ferroelectric orthorhombic hafnium oxide, carbon dopant on an oxygen site, O site with 4 Hf ligands, mean bond length 2.18 Å, net spin moment 0 μB when the charge is +4 and 1 μB when it is +3, metastable geometry at charge +4 | HISS (remark: it has rearranged away from the named sites; such values missed their lab check) | PL band width W(0 K) for electron capture by the +4 state: 0.56 eV | FWHM at 0 K of the luminescence from hole capture by a centre of charge +3: 0.59 eV
β-gallium oxide, osmium dopant on a gallium site, Ga site surrounded by 6 O atoms averaging 2.00 Å away, m_tot(q = +2) = 3 μB, m_tot(q = +1) = 2 μB | DD-r2SCAN (remark: the host also self-traps holes; such values missed their lab check) | FWHM at 0 K of the luminescence from hole capture by a centre of charge +1: 0.54 eV
carbon (Fd-3m), platinum on a lattice site, overall spin moment 2 μB when the defect charge is 0, 3 μB when it is -1, metastable arrangement when it is 0 | DD-r2SCAN (remark: such values missed their lab check) | PL band width W(0 K) for electron capture by the 0 state: 0.19 eV | FWHM at 0 K of the luminescence from hole capture by a centre of charge -1: 0.21 eV
zincblende gallium arsenide (F-43m), nitrogen interstitial, net magnetization 1 μB (q = 0), 0 μB (q = -1) | DD-r2SCAN (remark: such values missed their lab check) | FWHM at 0 K of the luminescence from hole capture by a centre of charge -1: 0.15 eV
diamond cubic Si (Fd-3m), C on Si's site next to C on Si's site, net spin 0 μB at charge 0 and 1 μB at charge -1 | r2SCAN (remark: the spin is unsure; may be a broken-symmetry spin state; the pair isn't bound at some charges; such values missed their lab check) | PL band width W(0 K) for electron capture by the 0 state: 0.10 eV | FWHM at 0 K of the luminescence from hole capture by a centre of charge -1: 0.10 eV
θ-alumina (C2/m), hafnium dopant on an aluminum site, Al site surrounded by 6 O atoms averaging 1.93 Å away, m_tot(q = +1) = 0 μB, m_tot(q = 0) = 1 μB | HISS (remark: such values missed their lab check) | FWHM at 0 K of the luminescence from hole capture by a centre of charge 0: 0.71 eV